Computed values

Sc₄IrCu₂In (C2/m, No. 12) was studied in HSE06 hybrid DFT, where its mean atomic volume equals 18 A^3/atom. Within r2SCAN-L, In2TeS (Ima2) is found to have a mean atomic volume of 30 A^3/atom. ScIn₂N₃ (P-3m1, No. 164) was studied in r2SCAN meta-GGA, where its mean atomic volume equals 12 A^3/atom. Within r2SCAN meta-GGA, Pt₅B₂ (C2/c, No. 15) is found to have a mean atomic volume of 13 A^3/atom.